Calculated properties

Mg$_3$ZnO$_4$ (space group I4/mmm, No. 139), share: 41.5; HSE06's form, relaxed; self-trapping energy of the hole polaron relaxed with a hybrid functional: 0.00 eV; self-trapped hole level depth (hybrid functional, relaxed): 0.00 eV